[r2SCAN+rVV10] rhombohedral Pb3Sb2Te2S4 in No. 166: mean Bader charge (Pb) = 1.05 e, mean Bader charge (Sb) = 0.83 e, mean Bader charge (Te) = -0.37 e, mean Bader charge (S) = -1.01 e
[r²SCAN] triclinic Nb2P4O15 in No. 2: mean Bader charge (Nb) = 2.89 e, mean Bader charge (P) = 3.92 e, mean Bader charge (O) = -1.43 e
[r2SCAN+U] rhombohedral iron gold fluoride (FeAuF6) in No. 148: mean Bader charge (Fe) = 2.15 e, mean Bader charge (Au) = 1.69 e, mean Bader charge (F) = -0.64 e
[r2SCAN+rVV10] hexagonal cesium sulfide (Cs2S) in No. 194: mean Bader charge (Cs) = 0.74 e, mean Bader charge (S) = -1.48 e
[r²SCAN] tetragonal Sc4Cu3Ag intermetallic in No. 123: mean Bader charge (Sc) = 1.50 e, mean Bader charge (Cu) = -1.53 e, mean Bader charge (Ag) = -1.42 e
[r²SCAN] orthorhombic La8MgGa2 intermetallic in No. 71: mean Bader charge (La) = 0.48 e, mean Bader charge (Mg) = -0.58 e, mean Bader charge (Ga) = -1.64 e
[r2SCAN+rVV10] AsTeSe in C2/m: mean Bader charge (As) = 0.46 e, mean Bader charge (Te) = -0.02 e, mean Bader charge (Se) = -0.44 e
[r²SCAN] tetragonal Hf2TiAu intermetallic in No. 123: mean Bader charge (Hf) = 0.39 e, mean Bader charge (Ti) = 0.63 e, mean Bader charge (Au) = -1.42 e